First-principles data

Compound, Symmetry, System, Method, Remark, Result
ordered MgSnS₁.₅Se₀.₅, R3̄m, -, PET-OMAD-S (machine-learned potential), -, elastic constant C44 48.12 GPa; Poisson's ratio (Hill average) 0.269; longitudinal speed of sound in a polycrystal 4.877 km/s; transverse speed of sound in a polycrystal 2.742 km/s; elastic Debye temperature 328.7 K
BaDyO6I, P312, -, SevenNet-0 (machine-learned potential), -, elastic constant C44 29.20 GPa; Poisson's ratio (Hill average) 0.311; longitudinal speed of sound in a polycrystal 4.462 km/s; transverse speed of sound in a polycrystal 2.335 km/s; elastic Debye temperature 300.4 K
Al₄CuRu₂, R3̄m, -, SevenNet-0 (machine-learned potential), -, elastic constant C44 35.93 GPa; Poisson's ratio (Hill average) 0.375; longitudinal speed of sound in a polycrystal 5.716 km/s; transverse speed of sound in a polycrystal 2.556 km/s; elastic Debye temperature 356.1 K
CdHgTe₃Zn, P3m1, -, MACE-MPA-0 (machine-learned potential), -, elastic constant C44 12.36 GPa; Poisson's ratio (Hill average) 0.328; longitudinal speed of sound in a polycrystal 3.046 km/s; transverse speed of sound in a polycrystal 1.540 km/s; elastic Debye temperature 158.0 K
AtIn, Fm3̄m, -, r²SCAN, -, elastic constant C44 2.64 GPa; Poisson's ratio (Hill average) 0.321; longitudinal speed of sound in a polycrystal 1.972 km/s; transverse speed of sound in a polycrystal 1.014 km/s; elastic Debye temperature 95.62 K
CrMo₂N₄Ru, P3̄m1, -, MACE-MPA-0 (machine-learned potential), doubtful: the cell is unstable against strain in DFT, elastic constant C44 123.4 GPa; Poisson's ratio (Hill average) 0.312; longitudinal speed of sound in a polycrystal 7.761 km/s; transverse speed of sound in a polycrystal 4.057 km/s; elastic Debye temperature 636.9 K
AuIn3P2Te2, P-4m2, -, r²SCAN, -, elastic constant C44 29.01 GPa; Poisson's ratio (Hill average) 0.329; longitudinal speed of sound in a polycrystal 3.776 km/s; transverse speed of sound in a polycrystal 1.908 km/s; elastic Debye temperature 206.4 K
Cu₂Se₆Te, P3̄1m, same cell size and shape as Pd₂TeSe₆, GGA-PBEsol, -, elastic constant C44 19.67 GPa; Poisson's ratio (Hill average) 0.352; longitudinal speed of sound in a polycrystal 3.799 km/s; transverse speed of sound in a polycrystal 1.813 km/s; elastic Debye temperature 220.6 K
CaCu₂GeS₄, I4̄2m, -, MACE-MPA-0 (machine-learned potential), -, elastic constant C44 22.29 GPa; Poisson's ratio (Hill average) 0.380; longitudinal speed of sound in a polycrystal 4.550 km/s; transverse speed of sound in a polycrystal 2.002 km/s; elastic Debye temperature 244.4 K
HfRe₃S₄Te₄, R3m, -, MACE-MPA-0 (machine-learned potential), -, elastic constant C44 17.37 GPa; Poisson's ratio (Hill average) 0.318; longitudinal speed of sound in a polycrystal 3.361 km/s; transverse speed of sound in a polycrystal 1.736 km/s; elastic Debye temperature 203.3 K
Ca3Fe2O4Cl2, I4/mmm, -, PET-OMat-S (machine-learned potential), -, elastic constant C44 19.90 GPa; Poisson's ratio (Hill average) 0.286; longitudinal speed of sound in a polycrystal 5.607 km/s; transverse speed of sound in a polycrystal 3.068 km/s; elastic Debye temperature 408.4 K
AsC₂Mn₄Sn, P6̄m2, -, PET-OMat-S (machine-learned potential), not the ground state, elastic constant C44 48.12 GPa; Poisson's ratio (Hill average) 0.342; longitudinal speed of sound in a polycrystal 5.806 km/s; transverse speed of sound in a polycrystal 2.843 km/s; elastic Debye temperature 414.9 K
GaAl4N2As3, I-4m2, -, PET-MAD-S 1.6 (machine-learned potential), -, elastic constant C44 76.26 GPa; Poisson's ratio (Hill average) 0.256; Vickers hardness (empirical estimate) 8.941 GPa; longitudinal speed of sound in a polycrystal 6.535 km/s; transverse speed of sound in a polycrystal 3.744 km/s; elastic Debye temperature 482.4 K
In4Al2Sb3As3, P-4m2, -, PET-MAD-S 1.6 (machine-learned potential), -, elastic constant C44 34.58 GPa; Poisson's ratio (Hill average) 0.288; Vickers hardness (empirical estimate) 3.886 GPa; longitudinal speed of sound in a polycrystal 4.096 km/s; transverse speed of sound in a polycrystal 2.236 km/s; elastic Debye temperature 239.8 K
InMg₂O₆Sb, R3, -, SevenNet-0+D3(BJ) (machine-learned potential), -, elastic constant C44 69.91 GPa; Poisson's ratio (Hill average) 0.300; longitudinal speed of sound in a polycrystal 6.689 km/s; transverse speed of sound in a polycrystal 3.578 km/s; elastic Debye temperature 528.6 K
Ag₄Ni, I4/mmm, -, PET-OMat-S (machine-learned potential), -, elastic constant C44 48.72 GPa; Poisson's ratio (Hill average) 0.378; longitudinal speed of sound in a polycrystal 3.688 km/s; transverse speed of sound in a polycrystal 1.631 km/s; elastic Debye temperature 216.3 K
Ir₄Mn, R3̄m, -, MACE-MPA-0 (machine-learned potential), not the ground state, elastic constant C44 136.1 GPa; Poisson's ratio (Hill average) 0.276; longitudinal speed of sound in a polycrystal 5.140 km/s; transverse speed of sound in a polycrystal 2.857 km/s; elastic Debye temperature 392.9 K
Ag₄CdSc₅, P4/mmm, -, MACE-MPA-0 (machine-learned potential), -, elastic constant C44 48.17 GPa; Poisson's ratio (Hill average) 0.293; longitudinal speed of sound in a polycrystal 4.324 km/s; transverse speed of sound in a polycrystal 2.340 km/s; elastic Debye temperature 282.7 K
ordered Fe₃Sn₀.₅Si₀.₅, R3̄m, -, SevenNet-l3i5 (machine-learned potential), -, elastic constant C44 35.60 GPa; Poisson's ratio (Hill average) 0.374; longitudinal speed of sound in a polycrystal 5.186 km/s; transverse speed of sound in a polycrystal 2.324 km/s; elastic Debye temperature 336.7 K
As₄BeCdGe₂, I4̄, -, MACE-MPA-0 (machine-learned potential), -, elastic constant C44 32.03 GPa; Poisson's ratio (Hill average) 0.322; longitudinal speed of sound in a polycrystal 4.393 km/s; transverse speed of sound in a polycrystal 2.252 km/s; elastic Debye temperature 263.1 K
AlFeMn, I4mm, -, SevenNet-l3i5 (machine-learned potential), doubtful: it relaxed to a cell whose proportions differ from the given one's by over 8%, elastic constant C44 113.1 GPa; Poisson's ratio (Hill average) 0.257; longitudinal speed of sound in a polycrystal 5.745 km/s; transverse speed of sound in a polycrystal 3.286 km/s; elastic Debye temperature 473.1 K
ordered Zr₀.₅Ti₀.₅GeSe, P4mm, same cell size and shape as ZrTiSi₂Se₂, GGA-PBEsol, -, elastic constant C44 91.41 GPa; Poisson's ratio (Hill average) 0.240; longitudinal speed of sound in a polycrystal 5.989 km/s; transverse speed of sound in a polycrystal 3.503 km/s; elastic Debye temperature 450.9 K
Co₄Mn₃Sn, P4/mmm, -, SevenNet-l3i5 (machine-learned potential), -, elastic constant C44 111.9 GPa; Poisson's ratio (Hill average) 0.235; longitudinal speed of sound in a polycrystal 4.878 km/s; transverse speed of sound in a polycrystal 2.872 km/s; elastic Debye temperature 403.3 K
Hf2FeIr2NiAl2, P-4m2, -, PET-OMat-S (machine-learned potential), -, elastic constant C44 84.37 GPa; Poisson's ratio (Hill average) 0.338; longitudinal speed of sound in a polycrystal 4.705 km/s; transverse speed of sound in a polycrystal 2.328 km/s; elastic Debye temperature 316.1 K